Computed values

Compound	System	Method	Remark	Result
0.25 ML O(fcc)/Ir(111)-(2×2)	Zr atom (bonded to 4 Cl, and to O and Ir of the surface) of intact adsorbed ZrCl4, surface coverage 0.98 nm⁻²	RPBE ΔSCF on r2SCAN+rVV10 geometries	its lab check passed, but had no case like this; its calibration, in a metal, may not carry over; less sure for a transition metal in a compound	Fermi-referenced Zr 3d5/2 XPS binding energy calibrated to a single measured peak 180.85 eV
α-cristobalite SiO2(101) surface with 4.9 single silanol groups per nm²	Zr atom (in Cl2HOZr; bonded to O and 2 Cl, and to 2 O of the surface) of the adsorbed product of the step O-ZrCl3* + H2O → O-ZrCl2(OH)* + HCl (earlier: ZrCl4 binds at O-H and loses Cl as HCl), surface coverage 0.61 nm⁻²	HSE06 ΔSCF on r2SCAN+rVV10 geometries	its lab check passed, but had no case like this; its calibration, in a metal, may not carry over; the product may have lower forms; less sure for a transition metal in a compound	BE(Zr 3d5/2) relative to E_vac of the surface prior to adsorption (single-line experimental calibration) 187.98 eV
bare m-ZrO2(-111) surface	surface Zr atom (bonded to 6 O, and to F of the adsorbate; 1.6 Å below the adsorbate-free surface's top heavy atom; one of 3 alike) beside reacted NF3 (split into NO (with O from the slab, with no bond to the surface) and 3 × F (on Zr)), surface coverage 0.75 nm⁻²	PBEsol ΔSCF on r2SCAN+rVV10 geometries	its lab check passed, but had no case like this; its calibration, in a metal, may not carry over; other products may be lower; less sure for a transition metal in a compound	BE(Zr 3d5/2) relative to E_vac of the surface prior to adsorption (single-line experimental calibration) 186.63 eV
hydroxylated m-HfO2(-111) with terminal and bridging OH coverages of 2.3 and 2.3 nm⁻²	Zr atom (bonded to 3 N and 5 C) of intact adsorbed ZrCp(NMe2)3, surface coverage 0.76 nm⁻²	HSE06 ΔSCF on r2SCAN+rVV10 geometries	its lab check passed, but had no case like this; its calibration, in a metal, may not carry over; less sure for a transition metal in a compound	BE(Zr 3d5/2) relative to E_vac of the surface prior to adsorption (single-line experimental calibration) 186.13 eV
non-crystalline InGaZnO4 carrying 6.9 OH per nm² of surface	Zr atom (in C6H17N2OZr; bonded to 2 N and O, and to 2 O of the surface) of the adsorbed product of the step O-Zr(NEtMe)3* + H2O → O-Zr(NEtMe)2(OH)* + HNEtMe (earlier: Zr(NEtMe)4 binds at O-H and loses NEtMe as HNEtMe), surface coverage 0.86 nm⁻²	r2SCAN ΔSCF on r2SCAN+rVV10 geometries	its lab check passed, but had no case like this; one small patch, and a learned potential made the glass; the surface is metastable, as it has a lower form; its calibration, in a metal, may not carry over; the product may have lower forms; less sure for a transition metal in a compound	BE(Zr 3d5/2) relative to E_vac of the surface prior to adsorption (single-line experimental calibration) 185.78 eV
hydroxylated hexagonal La2O3(0001) (10.0 OH/nm²)	Zr atom (in C9H17N2Zr; bonded to 2 N and 5 C, and to 2 O of the surface) of the adsorbed product of the step O-H* + ZrCp(NMe2)3 → O-Zr(C5H5)(NMe2)2* + HNMe2, surface coverage 0.83 nm⁻²	PBEsol ΔSCF on r2SCAN+rVV10 geometries	its lab check passed, but had no case like this; one of several forms of this termination; the surface is metastable, as it has a lower form; its calibration, in a metal, may not carry over; the product may have lower forms; a little less sure, as it converged slowly; less sure for a transition metal in a compound	BE(Zr 3d5/2) relative to E_vac of the surface prior to adsorption (single-line experimental calibration) 184.17 eV
non-crystalline Al2O3 carrying 7.2 OH per nm² of surface	Zr atom (bonded to 4 Cl, and to 3 O of the surface) of intact adsorbed ZrCl4, surface coverage 0.90 nm⁻²	HSE06 ΔSCF on r2SCAN+rVV10 geometries	its lab check passed, but had no case like this; one small patch, and a learned potential made the glass; the surface is metastable, as it has a lower form; its calibration, in a metal, may not carry over; a bond of the surface opens; less sure for a transition metal in a compound	BE(Zr 3d5/2) relative to E_vac of the surface prior to adsorption (single-line experimental calibration) 187.49 eV
amorphous Si3N4 with 4.3 NH2 and 4.3 NH per nm²	Zr atom (bonded to 3 N and 5 C, and to N of the surface) of intact adsorbed ZrCp(NMe2)3, coverage 0.86 per nm²	r2SCAN ΔSCF on r2SCAN+rVV10 geometries	its lab check passed, but had no case like this; one small patch, and a learned potential made the glass; the surface is metastable, as it has a lower form; partly dissociated, with a bond stretched by over 18%; its calibration, in a metal, may not carry over; a bond of the surface opens; less sure for a transition metal in a compound	BE(Zr 3d5/2) relative to E_vac of the surface prior to adsorption (single-line experimental calibration) 185.54 eV
Si(100)-(2×1) with every dimer capped by one NH2 and one H, the NH2 groups aligned on one side of the row	Zr atom (bonded to 4 Cl, and to 2 N of the surface) of intact adsorbed ZrCl4, surface coverage 0.85 nm⁻²	HSE06 ΔSCF on r2SCAN+rVV10 geometries	its lab check passed, but had no case like this; its calibration, in a metal, may not carry over; less sure, as electrons probably drifted into a level that the hole pulls down; less sure for a transition metal in a compound	BE(Zr 3d5/2) relative to E_vac of the surface prior to adsorption (single-line experimental calibration) 186.29 eV
adsorbate-free Mo(110)	Zr atom (bonded to 3 N and 5 C) of intact adsorbed ZrCp(NMe2)3, surface coverage 0.89 nm⁻²	PBEsol ΔSCF on r2SCAN+rVV10 geometries	its lab check passed, but had no case like this; its calibration, in a metal, may not carry over; less sure for a transition metal in a compound	Fermi-referenced Zr 3d5/2 XPS binding energy calibrated to a single measured peak 180.15 eV
gaseous tetraethoxozirconium (Zr(OEt)4)	Zr atom (bonded to 4 O), molecule in isolation	RPBE ΔSCF on r2SCAN+rVV10 geometries	its lab check passed, but lacked some of these elements; its calibration, in a metal, may not carry over; less sure for a transition metal in a compound	Zr 3d5/2 XPS binding energy on the vacuum scale with single-line experimental calibration 186.44 eV